Calculated properties

Crystal & Symmetry & Functional & Remark & Mixing energy relative to SnAu2InBi and SnAg2InBi in the P3m1 structure [meV/atom] \\
\hline
trigonal SnAgAuInBi & P3m1, trigonal & r²SCAN & doubtful: the cell and its end members may not have kept one structure & 73.04 \\